DFT results

PET-OMAD-S (machine-learned potential) gives TaAsO$_5$ (space group P4/nmm) (uniaxially strained by -2.4% along [110]) a cell volume per atom of 13 Å³ per atom. PET-OMat-S (machine-learned potential) predicts that CuAuTi$_4$ (space group P4/mmm) (remark: without LO-TO splitting) has a highest optical phonon frequency at Γ of 295 cm-1. PET-OMat-S (machine-learned potential) predicts that Nb$_3$Ti$_2$CN$_4$ (space group P$\bar{6}$m2) has a cell volume per atom of 11 Å³ per atom. GGA-PBEsol gives VAlCl$_6$ (space group R$\bar{3}$) a magnetic moment of 0.2 μB per atom. optPBE-vdW predicts that Al$_2$SrP$_2$ (space group P6$_3$/mmc) has a ΔE$_f$ of -0.8 eV per atom. PET-OMAD-S (machine-learned potential) gives CaRuZn2 (space group P4/mmm) a cell volume per atom of 17 Å³ per atom. r²SCAN gives cubic diamond (C) (+1.5% shear deformation between [110] and [001]) an E$_{strain}$ of 2.332 meV per atom and a shear stress of 8.781 GPa. LDA gives VHgBr4 (space group C2/m) (remark: not the ground state; doubtful: it includes the strain energy of another functional's geometry) a ΔE$_f$ of -0.8 eV per atom.